migration of Ta vacancies along the (10$\bar{1}$1) twin boundary in TaN with the WC structure by DFT-r2SCAN (remark: not checked against measurements) -> barrier height for diffusive migration along [1$\bar{2}$10] 2.22 eV, barrier height for diffusive migration along [10$\bar{1}$$\bar{2}$] 3.93 eV, lowest-direction migration energy relative to bulk 0.16 eV, migration barrier in the easiest direction minus the bulk's, plus the segregation energy -0.91 eV
diffusion of the pair of substitutional S and a vacancy on Al sites along the Σ3 (112)[1$\bar{1}$0] symmetric tilt grain boundary in CsCl-type IrAl by DFT-r2SCAN (remark: not checked against measurements) -> barrier height for diffusive migration along [1$\bar{1}$0] 2.87 eV, barrier height for diffusive migration along [11$\bar{1}$] 3.69 eV, lowest-direction migration energy relative to bulk 0.78 eV, migration barrier in the easiest direction minus the bulk's, plus the segregation energy -0.36 eV
wurtzite zinc oxide (P6$_{3}$mc), interstitial Br (Br$_{\mathrm{i}}$) diffusion, path: the lowest for long-range travel, charge -1 by DFT-PBEsol (remark: not checked against measurements) -> activation barrier for hopping 0.71 eV
ditungsten carbide (W$_{2}$C) (P$\bar{3}$1m), interstitial Cr (Cr$_{\mathrm{i}}$) diffusion by RPBE on r²SCAN geometries (remark: not checked against measurements) -> E$_{m}$ in the (001) plane 1.08 eV, 3D migration barrier 1.63 eV, transition-state solution energy of Cr, highest saddle, vs. elemental bulk Cr 5.20 eV
diffusion of the interstitial Al along the Σ3 (111)[1-10] symmetric tilt grain boundary in rock-salt TiN by RPBE (remark: not checked against measurements) -> barrier height for diffusive migration along [1$\bar{1}$0] 1.55 eV, barrier height for diffusive migration along [11$\bar{2}$] 1.55 eV, lowest-direction migration energy relative to bulk -0.20 eV, migration barrier in the easiest direction minus the bulk's, plus the segregation energy -0.36 eV
Al3 Ru2 (I4/mmm), Ti diffusion by exchange with a vacancy, on Ru's site, paired with a vacancy of Ru by DFT-r2SCAN (remark: not checked against measurements; a structure wasn't relaxed in its final electronic state; an upper bound; activation energies built on it missed their lab check) -> E$_{m}$ in the (001) plane 3.13 eV, upper limit on the migration energy for diffusion in all three dimensions 8.08 eV, highest saddle-point energy for solute jumps, relative to the most stable solute–vacancy pair 1.88 eV
the Si vacancy on Si/W-terminated C11b WSi2(103), ideal cut by DFT-PBEsol (remark: the same calculation in r2SCAN missed its lab check on pure metals' adatoms; this ideal face wouldn't be stable in equilibrium) -> E$_{m∥}$, migration barrier in the [010] direction 0.91 eV, migration energy E$_{m}$ for motion across [010] 1.57 eV
hafnium diboride (HfB$_{2}$) (P6/mmm), Zn diffusion by exchange with a vacancy, on Hf's site, paired with a vacancy of Hf by PBEsol on r²SCAN geometries (remark: not checked against measurements; an upper bound; activation energies built on it missed their lab check) -> E$_{m}$ in the (001) plane 4.99 eV, upper limit on the migration energy for diffusion in all three dimensions 9.06 eV, highest saddle-point energy for solute jumps, relative to the most stable solute–vacancy pair 0.08 eV
cobalt disilicide (CoSi$_{2}$) (Fm$\bar{3}$m), interstitial Ga (Ga$_{\mathrm{i}}$) diffusion by PBEsol on r²SCAN geometries (remark: not checked against measurements; a lower, disordered structure isn't counted) -> E$_{m}$ in the (010) plane 2.89 eV, 3D migration barrier 2.95 eV, transition-state solution energy of Ga, highest saddle, vs. elemental bulk Ga 4.46 eV
tantalum diboride (TaB$_{2}$) (P6/mmm), Re diffusion by exchange with a vacancy, on Ta's site, paired with a vacancy of Ta by optB86b-vdW on r²SCAN geometries (remark: not checked against measurements; activation energies built on it missed their lab check) -> E$_{m}$ in the (001) plane 4.89 eV, upper limit on the migration energy for diffusion in all three dimensions 7.64 eV, highest saddle-point energy for solute jumps, relative to the most stable solute–vacancy pair 3.85 eV
Ti2AlC (P63/mmc), Ir migration by the interstitial mechanism by DFT-r2SCAN (remark: not checked against measurements) -> E$_{m}$ in the (001) plane 0.66 eV, upper limit on the migration energy for diffusion in all three dimensions 7.68 eV, transition-state solution energy of Ir, highest saddle, vs. elemental bulk Ir 0.21 eV
TiTaN2 (I41/amd), Pd migration by the vacancy mechanism, an ordered alloy, on N's site, paired with a vacancy of N by RPBE on r²SCAN geometries (remark: not checked against measurements; activation energies built on it missed their lab check) -> energy barrier for migration parallel to [010] 2.59 eV, upper limit on the migration energy for diffusion in all three dimensions 2.67 eV, highest saddle-point energy for solute jumps, relative to the most stable solute–vacancy pair 1.65 eV
anatase (titanium dioxide), interstitial Pd (Pd$_{\mathrm{i}}$) diffusion, path: the lowest for long-range travel, charge +2 by DFT-PBEsol (remark: not checked against measurements) -> activation barrier for hopping 1.27 eV, ΔV$_{m}$ (> 0 if the migration barrier rises under compression) 3.8 Å3, strain derivative of the migration barrier for biaxial strain in the (001) plane (tensile positive) 11 meV/%, lower limit over orientations of the slope of hopping barrier versus tensile strain, uniaxial loading along [100] -59 meV/%, (∂E$_{m}$/∂ε)_max over orientations, uniaxial stress along [100], tension positive 68 meV/%
diffusion of the pair of substitutional Ag and a vacancy on Ru sites along the Σ3 (112)[1$\bar{1}$0] symmetric tilt grain boundary in CsCl-type RuAl by RPBE (remark: not checked against measurements) -> barrier height for diffusive migration along [1$\bar{1}$0] 2.36 eV
Mo2C (Pbcn), Pt migration by the vacancy mechanism, on Mo's site, paired with a vacancy of Mo, axes a < c < b by PBEsol on r²SCAN geometries (remark: not checked against measurements; activation energies built on it missed their lab check) -> energy barrier for migration parallel to [001] 2.88 eV, upper bound on E$_{m}$ for in-plane migration in (010) 2.89 eV, upper limit on the migration energy for diffusion in all three dimensions 2.98 eV, highest saddle-point energy for solute jumps, relative to the most stable solute–vacancy pair 2.20 eV
interstitial O diffusion along the Σ5 (310)[001] symmetric tilt boundary of CsCl-type RhAl by RPBE (remark: not checked against measurements) -> barrier height for diffusive migration along [001] 0.95 eV, barrier height for diffusive migration along [1$\bar{3}$0] 3.09 eV, lowest-direction migration energy relative to bulk 0.58 eV, migration barrier in the easiest direction minus the bulk's, plus the segregation energy -1.99 eV
Os (P63/mmc), Y migration by the vacancy mechanism, on Os's site, paired with a vacancy of Os by PBEsol on r²SCAN geometries (remark: not checked against measurements) -> E$_{m}$ in the (001) plane 3.14 eV, upper limit on the migration energy for diffusion in all three dimensions 3.32 eV, highest saddle-point energy for solute jumps, relative to the most stable solute–vacancy pair 0.81 eV, E$_{b}$(solute–vacancy), with E$_{b}$ > 0 for attraction 0.96 eV
niobium disilicide (NbSi$_{2}$) (P6$_{2}$22), Sc diffusion by exchange with a vacancy, on Nb's site, paired with a vacancy of Nb by PBEsol on r²SCAN geometries (remark: not checked against measurements; an upper bound; activation energies built on it missed their lab check) -> energy barrier for migration parallel to [001] 5.04 eV, upper limit on the migration energy for diffusion in all three dimensions 5.04 eV, highest saddle-point energy for solute jumps, relative to the most stable solute–vacancy pair 5.04 eV
vanadium aluminum carbide (V$_{2}$AlC) (P6$_{3}$/mmc), Mg diffusion by exchange with a vacancy, on Al's site, paired with a vacancy of Al by PBEsol on r²SCAN geometries (remark: not checked against measurements; activation energies built on it missed their lab check) -> E$_{m}$ in the (001) plane 0.85 eV, highest saddle-point energy for solute jumps, relative to the most stable solute–vacancy pair 0.79 eV
diffusion of the pair of substitutional Cl and a vacancy on Al sites along the Σ5 (310)[001] symmetric tilt grain boundary in θ-CuAl2 by DFT-r2SCAN (remark: not checked against measurements; a path might leave an antisite behind) -> barrier height for diffusive migration along [1$\bar{3}$0] 2.60 eV, lowest-direction migration energy relative to bulk 0.28 eV, migration barrier in the easiest direction minus the bulk's, plus the segregation energy -1.32 eV
diffusion of the pair of substitutional Al and a vacancy on Ni sites along the (011) twin boundary in MnP-type NiSi by RPBE (remark: not checked against measurements; a path might leave an antisite behind) -> barrier height for diffusive migration along [100] 1.91 eV, barrier height for diffusive migration along [01$\bar{1}$] 1.94 eV, lowest-direction migration energy relative to bulk -0.05 eV, migration barrier in the easiest direction minus the bulk's, plus the segregation energy -0.67 eV
titanium disilicide (TiSi$_{2}$) (Cmcm), interstitial Re (Re$_{\mathrm{i}}$) diffusion, axes a < c < b by optB86b-vdW on r²SCAN geometries (remark: not checked against measurements) -> energy barrier for migration parallel to [100] 3.04 eV, E$_{m}$ in the (010) plane 3.04 eV, upper limit on the migration energy for diffusion in all three dimensions 3.97 eV, transition-state solution energy of Re, highest saddle, vs. elemental bulk Re 5.76 eV
MoP (P-6m2), Li migration by the interstitial mechanism by DFT-r2SCAN (remark: not checked against measurements) -> energy barrier for migration parallel to [001] 2.26 eV, upper limit on the migration energy for diffusion in all three dimensions 3.32 eV, transition-state solution energy of Li, highest saddle, vs. elemental bulk Li 4.08 eV
Hf (P63/mmc), Zr migration by the vacancy mechanism, on Hf's site, paired with a vacancy of Hf by PBEsol on r²SCAN geometries (remark: not checked against measurements) -> 3D migration barrier 0.93 eV, highest saddle-point energy for solute jumps, relative to the most stable solute–vacancy pair 0.70 eV, E$_{b}$(solute–vacancy), with E$_{b}$ > 0 for attraction 0.04 eV
titanium silicon carbide (Ti$_{3}$SiC$_{2}$) (P6$_{3}$/mmc), interstitial Mo (Mo$_{\mathrm{i}}$) diffusion by optB86b-vdW on r²SCAN geometries (remark: not checked against measurements) -> E$_{m}$ in the (001) plane 0.64 eV, transition-state solution energy of Mo, highest saddle, vs. elemental bulk Mo 2.94 eV
fcc gold, interstitial C (C$_{\mathrm{i}}$) diffusion, path: the lowest for long-range travel by RPBE -> activation barrier for hopping 0.52 eV
zirconium carbide (ZrC) (Fm$\bar{3}$m), Pt diffusion by exchange with a vacancy, on C's site, paired with a vacancy of C by DFT-r2SCAN (remark: not checked against measurements; activation energies built on it missed their lab check) -> 3D migration barrier 3.49 eV, highest saddle-point energy for solute jumps, relative to the most stable solute–vacancy pair 1.83 eV
diniobium nitride (Nb$_{2}$N) (P$\bar{3}$1m), Zn diffusion by exchange with a vacancy, on Nb's site, paired with a vacancy of Nb by optB86b-vdW on r²SCAN geometries (remark: not checked against measurements; activation energies built on it missed their lab check) -> E$_{m}$ in the (001) plane 3.03 eV, upper limit on the migration energy for diffusion in all three dimensions 3.28 eV, highest saddle-point energy for solute jumps, relative to the most stable solute–vacancy pair 0.47 eV
C1 N1 Ti2 (I4$_{1}$/amd), interstitial Ga (Ga$_{\mathrm{i}}$) diffusion, an ordered alloy by RPBE on r²SCAN geometries (remark: not checked against measurements) -> energy barrier for migration parallel to [100] 1.36 eV, 3D migration barrier 2.06 eV, transition-state solution energy of Ga, highest saddle, vs. elemental bulk Ga 9.75 eV
nickel disilicide (NiSi$_{2}$) (Fm$\bar{3}$m), Ir diffusion by exchange with a vacancy, starting from Ir on Si's site and a vacancy of Si, whose lowest pair has Ir moved to Ni's site by DFT-r2SCAN (remark: not checked against measurements; an upper bound; activation energies built on it missed their lab check) -> 3D migration barrier 1.55 eV, highest saddle-point energy for solute jumps, relative to the most stable solute–vacancy pair 1.07 eV
diffusion of the pair of substitutional W and a vacancy on Ni sites in bulk CsCl-type NiAl by DFT-r2SCAN (remark: not checked against measurements) -> barrier to migration 2.73 eV
N6 Ta5 (P6$_{3}$/mcm), interstitial Mo (Mo$_{\mathrm{i}}$) diffusion by optB86b-vdW on r²SCAN geometries (remark: not checked against measurements; a lower path may be missing; may be a little too low, as the path may rely on the cell's periodic images) -> E$_{m}$ in the (001) plane 4.05 eV, upper limit on the migration energy for diffusion in all three dimensions 6.55 eV, transition-state solution energy of Mo, highest saddle, vs. elemental bulk Mo 6.48 eV